First-principles data

r²SCAN+rVV10 predicts that KB$_3$O$_5$ [P1] (no spin) has a density of 2.63 g/cm³ and a cohesive energy of 6.37 eV/atom.
r²SCAN predicts that Li3Ba2TaN4 [C2/c] has a density of 5.73 g/cm³, an energy above competing phases of -23 meV/atom and a cohesive energy of 4.62 eV/atom.
r²SCAN+rVV10 predicts that Li4LuAs2 [#166] has a density of 5.17 g/cm³, an energy above competing phases of 47 meV/atom, a cohesive energy of 3.36 eV/atom and a states at Fermi level of 0.22 per eV per atom.
r²SCAN+rVV10 gives Na$_2$TcCl$_6$ [R$\bar{3}$] a density of 2.75 g/cm³ and a cohesive energy of 3.42 eV/atom.
r²SCAN predicts that La$_2$AlO$_3$N [I4mm] has a density of 6.72 g/cm³, an energy above competing phases of 50 meV/atom and a cohesive energy of 6.58 eV/atom.
r²SCAN+U gives CuCoF$_6$ [C2/m] a density of 4.04 g/cm³.
r²SCAN gives Li$_2$WO$_4$ [Fd$\bar{3}$m] a density of 5.78 g/cm³ and a cohesive energy of 5.62 eV/atom.
PBEsol gives LiBO$_2$ [Cmc2$_1$] a density of 2.15 g/cm³. As measured, LiBO2 (phase not stated) has a density of 2.18 g/cm³ (298 K, monoclinic).
PBE predicts that Ag(BF4)F [P4/n] has a density of 3.67 g/cm³, an energy above competing phases of -22 meV/atom and a cohesive energy of 4.20 eV/atom.
r²SCAN gives HfWN$_2$ [P6$_3$/mmc] a density of 14.90 g/cm³, a cohesive energy of 6.93 eV/atom and a states at Fermi level of 0.184 per eV per atom.
PBE gives BaNd2ZnS5 [I4/mcm] a density of 5.05 g/cm³ and an energy above competing phases of 26 meV/atom.
PBE predicts that Cr$_6$CSb$_2$N [Fm$\bar{3}$m] (no spin) has a density of 7.95 g/cm³, a cohesive energy of 4.27 eV/atom and a states at Fermi level of 1.50 per eV per atom.
r²SCAN+rVV10 predicts that V$_2$O$_5$ [C2/m] has a density of 3.46 g/cm³ and a cohesive energy of 5.90 eV/atom. Measurements on V2O5 (Pmmn) find a density of 3.357 g/cm³. Measurements on V2O5 (orthorhombic, Pmmn) find a cohesive energy of 3802 kJ/mol, or 5.629 eV per atom (atomization energy at 0 K).
r²SCAN+rVV10 predicts that Na$_2$PtSe$_2$ [Immm] has a density of 6.02 g/cm³ and a cohesive energy of 3.68 eV/atom.
PBE gives Cs2PtCl6 [Fm-3m, No. 225] a density of 3.76 g/cm³, an energy above competing phases of -166 meV/atom and a cohesive energy of 3.04 eV/atom. Experimentally, it has a density of 4.197 g/cm³.
r²SCAN predicts that Ti$_6$TlSb [Pm$\bar{3}$] has a density of 6.97 g/cm³, an energy above competing phases of 0 meV/atom, a cohesive energy of 4.34 eV/atom and a states at Fermi level of 0.75 per eV per atom.
r²SCAN+rVV10 predicts that Ca$_7$MgN [F$\bar{4}$3m] has a density of 1.79 g/cm³ and a cohesive energy of 2.74 eV/atom.
r²SCAN+rVV10 gives BeP2O6 [C2/m] a density of 2.01 g/cm³, an energy above competing phases of 39 meV/atom and a cohesive energy of 5.62 eV/atom.
r²SCAN+rVV10 gives TlHgCl$_3$ [Pnma] a density of 6.34 g/cm³, an energy above competing phases of -15 meV/atom and a cohesive energy of 2.43 eV/atom.
r²SCAN predicts that SrAgP [P63/mmc] has a density of 5.38 g/cm³, an energy above competing phases of -56 meV/atom and a cohesive energy of 3.57 eV/atom.
r²SCAN+rVV10 gives Ba5Bi2O6I4 [C2/m] a density of 5.12 g/cm³, an energy above competing phases of 87 meV/atom and a cohesive energy of 4.51 eV/atom.
r²SCAN+rVV10 gives V6SeS11 [Pm] a density of 3.80 g/cm³, an energy above competing phases of 27 meV/atom and a cohesive energy of 4.71 eV/atom.
r²SCAN+U+rVV10 predicts that RbCrCl3 [C2/c] has a density of 3.12 g/cm³ and an energy above competing phases of -10 meV/atom.
r²SCAN predicts that ScOs$_2$O$_6$ [P2$_1$/c] has a density of 8.70 g/cm³, a cohesive energy of 6.00 eV/atom and a states at Fermi level of 0.304 per eV per atom.